Computed values

With PBEsol, we obtain for the Σ5 (310)[001] symmetric tilt grain boundary in bcc Mo (pulled along its normal at 0 K with the lateral lattice held, 26-site bicrystal 3.2 Å across at its narrowest with boundaries 13 Å apart, 450 eV cutoff, strain counted from the clean bicrystal's length, tension positive) a normal component of stress at 0% extension of -0.4 GPa, a normal component of stress at 3% extension of 11.2 GPa, a normal component of stress at 6% extension of 20.4 GPa, a normal component of stress at 9% extension of 27.4 GPa, a normal component of stress at 12% extension of 32.6 GPa and a normal component of stress at 13.5% extension of 34.5 GPa.